Relaxed structures from a DFT study of the aqueous cleavage of the Si-N bond of Si(NHSiH3)(OH)2-NHSiH3 (a cluster model of silicon nitride) by HF with H3PO4; 3 further explicit waters, its parts already together

They can include metastable forms and fragments. Learned potentials proposed many of the starting structures.

The reactants' complex (1 F, 20 H, 2 N, 9 O, 1 P and 3 Si atoms, singlet), relaxed in B3LYP-D4 in a continuum of water:
36
pbc="F F F"
O 1.025 1.322 -0.822
Si 1.579 0.723 0.574
O 2.695 -0.438 0.491
N 2.104 1.948 1.614
Si 1.444 3.541 1.866
N 0.093 -0.067 1.343
Si 0.099 -0.304 3.154
F 2.14 -2.355 -1.083
O -0.65 -2.065 -3.363
P -1.101 -1.45 -1.996
O -1.007 0.048 -1.953
O -2.56 -1.98 -1.852
O -0.267 -2.118 -0.847
O 1.902 -2.027 -3.678
O -3.992 -0.915 -0.001
O -2.226 1.143 0.25
H 0.296 0.85 -1.315
H 2.547 -1.217 -0.13
H 2.955 1.736 2.14
H 0.033 3.512 1.415
H 2.174 4.583 1.101
H 1.516 3.876 3.307
H -0.072 -0.97 0.858
H -0.951 -1.3 3.441
H 1.443 -0.788 3.518
H -0.206 1.015 3.736
H 0.771 -2.251 -0.978
H 0.359 -2.019 -3.554
H -2.397 2.097 0.253
H -3.145 -1.552 -1.125
H 2.145 -2.123 -2.719
H 2.242 -1.16 -3.947
H -3.502 -0.078 0.191
H -4.864 -0.638 -0.324
H -0.759 0.491 1.08
H -1.865 0.927 -0.643

The products' complex (1 F, 20 H, 2 N, 9 O, 1 P and 3 Si atoms, singlet), relaxed in B3LYP-D4 in a continuum of water:
36
pbc="F F F"
O -0.065 1.598 1.065
Si -1.176 2.002 -0.048
O -0.95 1.296 -1.498
N -2.692 1.694 0.649
Si -3.153 1.599 2.324
N -0.171 -1.349 1.262
Si -1.526 -2.328 1.969
F -1.017 3.574 -0.406
O -0.023 -1.174 -1.51
P 1.386 -1.351 -2.029
O 1.487 -2.882 -2.487
O 1.585 -0.575 -3.399
O 2.497 -1.016 -1.065
O 2.498 -2.217 1.384
O 2.424 1.326 0.297
O 1.164 2.008 -3.127
H -0.18 -0.348 1.53
H 3.087 -1.718 1.969
H -3.476 1.668 -0.006
H -2.954 2.886 3.039
H -4.586 1.228 2.37
H -2.347 0.572 3.03
H -0.183 -1.344 0.207
H -1.292 -3.71 1.509
H -1.429 -2.199 3.435
H -2.775 -1.761 1.43
H 0.786 -1.709 1.505
H -0.662 0.334 -1.52
H 0.889 2.445 -3.948
H 1.471 0.427 -3.335
H 2.6 -1.798 0.492
H 0.346 1.926 -2.585
H 2.691 2.03 -0.314
H 2.46 0.49 -0.238
H 0.903 1.545 0.788
H 2.382 -3.168 -2.74

An intermediate (1 F, 20 H, 2 N, 9 O, 1 P and 3 Si atoms, singlet), relaxed in B3LYP-D4 in a continuum of water:
36
pbc="F F F"
O -1 -1.207 -0.767
Si -1.131 0.448 -1.122
O 0.292 1.189 -1.563
N -2.586 1.348 -0.928
Si -3.805 1.599 -2.133
N -0.711 0.666 0.837
Si -1.718 -0.273 2.009
F -1.511 0.108 -2.748
O 3.235 -2.806 1.412
P 2.44 -1.886 0.57
O 2.114 -0.502 1.274
O 1.061 -2.54 0.185
O 3.191 -1.484 -0.738
O 1.481 -0.515 3.777
O 2.222 2.064 0.141
O 2.021 -0.489 -2.768
H -1.279 -1.782 -1.496
H 0.925 1.561 -0.9
H -2.769 1.821 -0.045
H -4.418 0.332 -2.606
H -3.315 2.337 -3.326
H -4.87 2.417 -1.494
H 0.268 0.369 0.963
H -3.066 -0.456 1.44
H -1.041 -1.561 2.244
H -1.794 0.516 3.258
H 1.053 -1.347 4.039
H -0.712 1.665 1.074
H 1.892 -0.547 2.267
H 0.324 -1.959 -0.18
H 1.522 -1.159 -3.26
H 2.256 -0.44 4.357
H 3.017 2.268 -0.373
H 2.4 1.196 0.558
H 1.343 0.148 -2.42
H 2.669 -1.095 -1.538

An intermediate (1 F, 20 H, 2 N, 9 O, 1 P and 3 Si atoms, singlet), relaxed in B3LYP-D4 in a continuum of water:
36
pbc="F F F"
O 0.761 0.231 1.27
Si 1.977 -0.428 0.324
O 2.996 -1.538 1.051
N 0.833 -2.048 -0.086
Si 0.53 -3.229 1.243
N 2.035 -0.055 -1.36
Si 2.824 1.303 -2.084
F 2.996 0.891 0.696
O -1.835 -0.86 -1.041
P -2.814 -0.989 0.17
O -1.78 -0.942 1.401
O -3.7 0.29 0.27
O -3.615 -2.228 0.133
O -0.205 2.569 0.368
O -2.764 2.456 1.225
O -1.125 1.411 -1.899
H -0.11 -0.208 1.331
H 3.783 -1.147 1.459
H 1.317 -2.545 -0.843
H 1.625 -4.218 1.199
H -0.764 -3.893 0.974
H 0.491 -2.52 2.533
H 1.499 -0.624 -2.011
H 2.539 1.237 -3.542
H 4.3 1.284 -1.907
H 2.334 2.613 -1.583
H -0.05 -1.724 -0.509
H -1.558 0.088 -1.366
H -2.163 -1.101 2.281
H 0.407 3.318 0.425
H -3.257 3.219 0.883
H 0.259 1.786 0.765
H -1.824 2.594 0.94
H -3.286 1.165 0.631
H -1.9 1.911 -2.201
H -0.756 1.93 -1.139
